{"formula": "bare Cu(111)", "case": "surface Cu atom (bonded to 9 Cu, and to O of the adsorbate; 0.1 Å above the adsorbate-free surface's top heavy atom; one of 2 alike) beside reacted WO2Cl2 (split into ClO2W (on Cu) and Cl (on Cu)), coverage 1.14 per nm²", "xc": "r²SCAN on r²SCAN+rVV10 geometries", "remark": "other products may be lower", "atoms-in-molecules (AIM) charge on Cu in the ground state [e]": 0.14, "QTAIM charge of Cu in the presence of the core hole, including the hole's charge [e]": 0.64}